## TiTa3S6(310) [Pmma, no. 51]
r2SCAN+rVV10 results
remark: perhaps lowered by a distortion
γ_surf: 1.36 J m⁻²

## AgCu9Be5Si5Te20 [I-4], (100) surface
r2SCAN+rVV10 results
γ_surf: 0.70 J m⁻²

## VPt8(301) [I4/mmm, no. 139]
DFT-r2SCAN results
γ_surf: 1.81 J m⁻²

## NiScAlO4(102) [P4122, no. 91]
r2SCAN+U results
γ_surf: 1.85 J m⁻²

## Ag2AlBSe4(103) [I-4, no. 82]
DFT-r2SCAN results
γ_surf: 0.40 J m⁻²

## CsNbTeO6(211) [Imma, no. 74]
DFT-r2SCAN results
remark: may be polar
γ_surf: 1.03 J m⁻²

## LiZr2Ta2C3O2(0001) [P3m1, no. 156]
DFT-r2SCAN results
γ_surf: 0.77 J m⁻²

## tetragonal CsN3 [I4/mcm], (102) surface
DFT-r2SCAN results
γ_surf: 0.16 J m⁻²

## HfAs2O7(11-1) [C2, no. 5]
DFT-r2SCAN results
remark: may be polar
γ_surf: 1.29 J m⁻²

## RbNbTe2(0001) [P63/mmc, no. 194]
DFT-r2SCAN results
γ_surf: 0.40 J m⁻²

## Pt9Al(201) [P-1, no. 2]
DFT-r2SCAN results
γ_surf: 1.63 J m⁻²

## CsNbWO5F2(010) [Pmn21, no. 31]
r2SCAN+rVV10 results
remark: may be polar
γ_surf: 1.10 J m⁻²

## Zr3Re5Os(02-21) [R-3, no. 148]
DFT-r2SCAN results
γ_surf: 3.07 J m⁻²

## Tl8TiO6 [R-3], (11-23) surface
r2SCAN+rVV10 results
γ_surf: 0.32 J m⁻²

## spinel Y2ZnSe4(100)
r2SCAN+rVV10 results
remark: may be polar
γ_surf: 0.76 J m⁻²

## Cs2TeO4(010) [Pnma, no. 62]
DFT-r2SCAN results
γ_surf: 0.22 J m⁻²

## NaCaPt6Cu2B2(10-12) [P6/mmm, no. 191]
DFT-r2SCAN results
γ_surf: 1.49 J m⁻²

## Li2Ca11Mg21Ga2O36(10-11) [P3m1, no. 156]
DFT-r2SCAN results
γ_surf: 1.80 J m⁻²

## Ti2TaSiB2(001) [Cmcm, no. 63]
DFT-r2SCAN results
γ_surf: 2.66 J m⁻²

## chalcopyrite ZnSnP2(213) [I-42d, no. 122]
r2SCAN+rVV10 results
remark: may be polar
γ_surf: 1.12 J m⁻²

## Zn12As7Te2(511) [C2/m, no. 12]
DFT-r2SCAN results
γ_surf: 0.46 J m⁻²

## ZrOS(221) [P213, no. 198]
DFT-r2SCAN results
γ_surf: 0.95 J m⁻²

## Mg3InN [Pm-3m], (211) surface
DFT-r2SCAN results
γ_surf: 1.08 J m⁻²

## Sc3TiRh4SbTe3(210) [P-43m, no. 215]
r2SCAN+rVV10 results
remark: may be polar
γ_surf: 1.57 J m⁻²